Calculated properties

formula  space group  functional  remark  result
MgNiO₂  P4/nmm  Boltzmann equation in r2SCAN+U  without scattering by spins  ratio of the best direction's lattice thermal conductivity to the worst's at 300 K by the Boltzmann equation in r2SCAN+U 1.55; lattice thermal conductivity in its worst direction at 300 K by the Boltzmann equation in r2SCAN+U 22.82 W/(m K); mean lattice thermal conductivity in r2SCAN+U at 300 K 31.2 W/(m K)
CuMoO₄-III  P1̄  Boltzmann equation in r2SCAN+U  without scattering by spins  ratio of the best direction's lattice thermal conductivity to the worst's at 300 K by the Boltzmann equation in r2SCAN+U 3.72; lattice thermal conductivity in its worst direction at 300 K by the Boltzmann equation in r2SCAN+U 2.26 W/(m K); mean lattice thermal conductivity at 300 K by the Boltzmann equation in r2SCAN+U 5.88 W/(m K); mean lattice thermal conductivity in r2SCAN+U at 300 K in grains of 50 nm 3.8 W/(m K)
V₂SiO₄  Pmma  Boltzmann equation in r2SCAN+U  without scattering by spins  ratio of the best direction's lattice thermal conductivity to the worst's at 300 K by the Boltzmann equation in r2SCAN+U 2.11; lattice thermal conductivity in its worst direction at 300 K by the Boltzmann equation in r2SCAN+U 18.13 W/(m K); mean lattice thermal conductivity in r2SCAN+U at 300 K 28.4 W/(m K)
BiNiO₄  I4₁md  Boltzmann equation in r2SCAN+U  without scattering by spins  ratio of the best direction's lattice thermal conductivity to the worst's at 300 K by the Boltzmann equation in r2SCAN+U 1.56; lattice thermal conductivity in its worst direction at 300 K by the Boltzmann equation in r2SCAN+U 6.53 W/(m K); mean lattice thermal conductivity at 300 K by the Boltzmann equation in r2SCAN+U 7.74 W/(m K)
Mg₂FeGaAl₂O₈  C222₁  Boltzmann equation in r2SCAN+U  without scattering by spins  ratio of the best direction's lattice thermal conductivity to the worst's at 300 K by the Boltzmann equation in r2SCAN+U 1.05; lattice thermal conductivity in r2SCAN+U at 300 K in the worst direction 31.7 W/(m K); mean lattice thermal conductivity at 300 K by the Boltzmann equation in r2SCAN+U 32.19 W/(m K)
LiNiCr(PO₄)₂  Pc  Boltzmann equation in r2SCAN+U  without scattering by spins  ratio of the best direction's lattice thermal conductivity to the worst's at 300 K by the Boltzmann equation in r2SCAN+U 1.26; lattice thermal conductivity in its worst direction at 300 K by the Boltzmann equation in r2SCAN+U 6.90 W/(m K); mean lattice thermal conductivity in r2SCAN+U at 300 K 7.70 W/(m K)
MgMnF₄  P2/c  Boltzmann equation in r2SCAN+U  without scattering by spins  ratio of the best direction's lattice thermal conductivity to the worst's at 300 K by the Boltzmann equation in r2SCAN+U 1.19; lattice thermal conductivity in its worst direction at 300 K by the Boltzmann equation in r2SCAN+U 5.73 W/(m K); mean lattice thermal conductivity in r2SCAN+U at 300 K 6.10 W/(m K)
MnPdPt₂O₆  R3  Boltzmann equation in r2SCAN+U  without scattering by spins  ratio of the best direction's lattice thermal conductivity to the worst's at 300 K by the Boltzmann equation in r2SCAN+U 1.82; lattice thermal conductivity in its worst direction at 300 K by the Boltzmann equation in r2SCAN+U 9.60 W/(m K); mean lattice thermal conductivity in r2SCAN+U at 300 K 14.8 W/(m K)
GeVO₄  I4₁md  Boltzmann equation in r2SCAN+U  without scattering by spins  ratio of the best direction's lattice thermal conductivity to the worst's at 300 K by the Boltzmann equation in r2SCAN+U 1.28; lattice thermal conductivity in its worst direction at 300 K by the Boltzmann equation in r2SCAN+U 17.19 W/(m K); mean lattice thermal conductivity at 300 K by the Boltzmann equation in r2SCAN+U 18.82 W/(m K)
BaCuO₂  Cmcm  Boltzmann equation in r2SCAN+U  without scattering by spins  ratio of the best direction's lattice thermal conductivity to the worst's at 300 K by the Boltzmann equation in r2SCAN+U 1.92; lattice thermal conductivity in its worst direction at 300 K by the Boltzmann equation in r2SCAN+U 4.12 W/(m K); mean lattice thermal conductivity in r2SCAN+U at 300 K 5.60 W/(m K)